According to r2SCAN, a C substitutional on B neighboring an Al substitutional on B (C_{B}–Al_{B}) in hexagonal BN (in the +1 charge state, C1 point group, lattice fixed at experiment) has a mean distance from C to 2 N neighbours (for the defect's C) of 1.350 Å and a net spin moment of 0 μB.
At the LAK on r2SCAN geometries level, an O atom (bonded to 3 Ga; 2.69 Å from the defect) at an O vacancy holding one H (charge -1; as H on metal; the missing O was bonded to 3 Ga; nearest metals Ga at 1.6 Å, Ga at 2.1 Å, Ga at 2.2 Å, Zn at 3.2 Å and Ga at 3.6 Å) in Ga-Zn-O in the amorphous phase (Ga:Zn at. ratio 5:1) (remark: such values missed their lab check; a learned potential made the glass; metals trap two of the electrons) shows a quadrupole coupling C_Q of ¹⁷O of 5.78 MHz.
At the PBEsol level, Sn on Pd's site at the 1/2⟨110⟩ edge dislocation in Pd (space group Fm-3m) (Burgers vector 1/2⟨110⟩, line along ⟨112⟩, glide plane (111), one defect per 9.5 Å of line) (remark: the same calculation in r2SCAN missed its lab check in other metals) shows a binding energy to the dislocation (positive if they attract) of 0.20 eV.
At the r2SCAN level, an As substitutional on Al (As_{Al}) in wurtzite AlN (total magnetic moment 1 μB for q = +1 and 0 μB for q = 0) (remark: one charge is never the lowest (negative U); one vibration describes it poorly; such barriers missed their lab check, and real ones can be far lower) shows a classical capture barrier from the configuration-coordinate curves (electron capture at charge +1) of 1.30 eV, a Marcus capture barrier (electron capture at charge +1) of 0.24 eV, a classical capture barrier from the configuration-coordinate curves (hole capture at charge 0) of 0.50 eV and a Marcus capture barrier (hole capture at charge 0) of 0.23 eV.
According to HSE06-D3//r2SCAN+rVV10, SF6 adsorbed on Si0.5Ge0.5(100), with OH on each dimer's Si and H on its Ge, on alternate sides of the row (coverage 0.82 per nm², intact) (remark: not checked against measurements; one random arrangement of the alloy; at best metastable, as a reacted form is lower in r2SCAN+rVV10) has an adsorption energy (negative if bound) of -0.24 eV.
At the rev-vdW-DF2 level, an ordered monolayer of the phosphonic acid C2H7O3P (R-PO(OH)2 → RPO3H* + ½ H2, R = ethyl) on pristine (110) face of NiAl (remark: this kind of calculation missed its lab check) shows a packing density with the lowest energy per molecule (out of 3.46 and 4.33) of 4.33 molecules/nm².
According to rev-vdW-DF2, the band of the antisymmetric La-O stretch of OH bonded to three La (mixed with the bend of OH bonded to three La; 4 modes per cell) on hexagonal La2O3(0001) hydroxylated to 10.0 OH groups per nm² (lateral cell size 1.2 nm²) (remark: not checked against measurements; one of several forms of this termination; less sure, as it couples to atoms that were held) has an infrared intensity (per cell, field normal to the surface) of 13 km/mol.
At the PBEsol level, the band of the torsion of OH bonded to Hf (one mode per cell) at the reacting site before the step O-H* + O-MoO2Cl* → (O)2MoO2* + HCl (earlier: MoO2Cl2 binds at O-H and loses Cl as HCl) on hydroxylated monoclinic HfO2(-111) slab carrying 2.3 bridging and 2.3 terminal OH groups per square nanometer (lateral cell size 1.3 nm²) (remark: not checked against measurements; other bonds also changed, which the equation doesn't show) shows an infrared intensity (per cell, field normal to the surface) of 32 km/mol.
At the r2SCAN+rVV10 level, the removal of one surface atom as MoBr2(g) on initially clean Mo(100) after adsorption of 15.2 Br atoms per nm² (lateral cell area of 0.79 nm²) (remark: not checked against measurements; a rebuilt layer, which a real surface needn't reach; an upper bound; r2SCAN+rVV10's magnetism here may be an artefact) shows a removal energy (at the easiest site found, with any ligands taken from the surface) of 3.34 eV.
At the optB88-vdW//rev-vdW-DF2 level, Al/Ru-terminated RuAl(110) with adsorbed Ru(CO)4 (remark: the same calculation in rev-vdW-DF2 missed its lab check; a bond is so stretched that an adsorbate may be little more than its pieces; a ligand is bound by another atom than usual) shows an adsorption energy (negative if bound) of -4.97 eV and a formation energy (against Ru(s), CH4(g), H2O(g) and H2(g)) of 3.60 eV.
According to a collision-limit estimate on CCSD(T)//PBE0-D3(BJ), the gas-phase reaction Hf(OMe)3(OiPr) → Hf(OMe)3 + OiPr (remark: not checked against measurements) has a log10 of an upper bound on the high-pressure rate constant in s⁻¹ (200 °C) of -36.1, a log10 of an upper bound on the high-pressure rate constant in s⁻¹ (300 °C) of -26.2 and a log10 of an upper bound on the high-pressure rate constant in s⁻¹ (400 °C) of -19.3.
According to r2SCAN ΔSCF on r2SCAN+rVV10 geometries, a Hf atom (in a molecule with no bond to the surface; bonded to 4 O) of intact adsorbed Hf(OMe)4 on SiO2(101) (α-cristobalite, OSiMe3: 2.4 nm⁻², OH: 2.4 nm⁻²) (θ = 0.61 nm⁻²) (remark: not checked against measurements; one of several forms of this termination; less sure for a transition metal in a compound) has a core-level Hf 4f7/2 binding-energy shift (relative to Hf bonded to 4 O in gaseous Hf(OMe)4) of -0.37 eV, an initial-state part of the Hf 4f7/2 shift (relative to Hf bonded to 4 O in gaseous Hf(OMe)4) of 0.36 eV and a final-state (screening) part of the Hf 4f7/2 shift (relative to Hf bonded to 4 O in gaseous Hf(OMe)4) of -0.73 eV.
At the RPBE//r2SCAN+rVV10 level, the ligand transfer O* + COF2 → O-COF* + F*, which hands F to a top In atom (originally bonded to 5 O) on clean In2O3(111), bixbyite (D5_3) structure (lateral cell area of 1.78 nm²) (remark: not checked against measurements; a barrierless path may exist; a higher saddle may lie on the way; the saddle covers only a later part of the step; the saddle covers only part of the step) shows a reverse barrier of 0.04 eV.
According to PBEsol, BAs (space group F-43m, No. 216) (tensile loading in the [211] direction, uniaxial stress state) (remark: the same calculation in r2SCAN missed its lab check) has an ideal tensile strength (first peak of the true stress) of 30.7 GPa.
According to rev-vdW-DF2//r2SCAN+rVV10, the etch step *OH + *OH → *O + H2O(g) (H2O forming from OH and a neighbouring OH; once the site has reacted with 2 HF) on adsorbate-free m-ZrO2(-111) (lateral cell area of 1.33 nm²) (remark: not checked against measurements; the initial surface may have a lower form) has an activation barrier of 1.46 eV and a reverse barrier (from the adsorbed products) of 0.54 eV.
According to PBEsol + defect scattering theory, a vacant Ni site neighboring the C interstitial (Va_{Ni}–C_{i}) in NiAl3 (space group Pnma, No. 62) (remark: not checked against measurements; a host atom left its site as it relaxed; another form has nearly the same energy) has a residual resistivity in the dilute limit (averaged over directions) of 44.5 μΩ cm per at.%.